1. (100)-oriented ordered Ta0.5Nb0.5As0.5P0.5 surface in Imm2, orthorhombic, 5.1-Å-thick slab: DFT-PBE calculated band gap 0.0 eV
2. theophrastite (H2NiO2), free-standing 2D crystal, 2-layer: rev-vdW-DF2 calculated band gap 0.8 eV; vs experimental value: H2NiO2 (P-3m1): optical gap = 3.7 eV (approximate, p-type, discharged electrode material, optical absorption)
3. Ru2PSb in Pmn21, (100) surface, 6.3 Å film: DFT-r2SCAN calculated band gap 0.0 eV
4. (10-10)-oriented hexagonal-diamond Ge surface in P6_3/mmc, hexagonal, hydrogen-terminated film, 10.4 Å thick: DFT-HSE06 calculated band gap 1.3 eV
5. ordered Al0.5In0.5GaS3 in R3, rhombohedral: GW (G₀W₀@PBE) calculated band gap 1.7 eV
6. Sc2AlN3 in C2/m: B3LYP calculated band gap 2.0 eV
7. Ge2Si3 in C2/m, (001) surface, 10.6 Å film, hydrogen-capped: HSE06@PBE calculated band gap 1.9 eV
8. cadmium tantalum oxide CdTa2O6 in C2/m, monoclinic: LDA+U calculated band gap 3.6 eV
9. Ni6CuAu5 in Pmm2: DFT-r2SCAN calculated band gap 0.0 eV
10. Pb5Se3Te2 in C2/m, (100) surface, 12.7 Å film: rSCAN calculated band gap 1.1 eV
11. LiSbO2 in P4mm: PBE0@PBE (remark: doubtful: the step to a band edge, which was taken from another method's bands, may not hold here) calculated band gap 2.5 eV
12. (100)-oriented ordered Si0.5Sn0.5 surface in Pmma, orthorhombic, hydrogen-terminated film, 16.6 Å thick: DFT-HSE06 calculated band gap 1.2 eV